{"compound": "ordered ZnTe0.75S0.25", "space_group": "Cm, No. 8", "method": "DFT-LDA", "formation enthalpy [eV/atom]": -0.5}
{"compound": "Pb7S4Se3", "space_group": "R-3m, No. 166", "system": "R-3m order with 43% unlike pairs", "method": "GGA-PBEsol", "formation enthalpy [eV/atom]": -0.6}
{"compound": "V6SiAs", "space_group": "Pm-3", "method": "PET-OMAD-S (machine-learned potential)", "formation enthalpy [eV/atom]": -0.5}
{"compound": "ZnGePAs", "space_group": "P3m1, No. 156", "method": "MACE-MPA-0 (machine-learned potential)", "formation enthalpy [eV/atom]": -0.2}
{"compound": "PtNi3", "space_group": "P2/m, No. 10", "method": "MACE-MPA-0 (machine-learned potential)", "formation enthalpy [eV/atom]": 0.1}
{"compound": "CeMg2Si2-type BaPd2As2", "method": "DFT-LDA", "remark": "doubtful: it includes the strain energy of another functional's geometry", "formation enthalpy [eV/atom]": -0.8}
{"compound": "ordered Ge1.5Si1.5N4", "space_group": "R-3m, No. 166", "method": "rSCAN", "remark": "doubtful: it includes the strain energy of another functional's geometry", "formation enthalpy [eV/atom]": -0.7}
{"compound": "BiP", "space_group": "P-6m2, No. 187", "method": "r²SCAN", "formation enthalpy [eV/atom]": 0.3}
{"compound": "SiC", "space_group": "P-6m2, No. 187", "experiment": "SiC (3C, F-43m): formation enthalpy = -62.7 kJ/mol (298 K)", "method": "DFT-LDA", "formation enthalpy [eV/atom]": 1.0}
{"compound": "ordered GaSe0.625S0.375", "space_group": "Pm, No. 6", "method": "PBE+D3(BJ)", "formation enthalpy [eV/atom]": -0.6}
{"compound": "YSc5N6", "space_group": "P-3m1", "method": "DFT-LDA", "formation enthalpy [eV/atom]": -2.3}
{"compound": "PbHgSSe", "space_group": "Pmm2, No. 25", "method": "GGA-PBEsol", "formation enthalpy [eV/atom]": -0.2}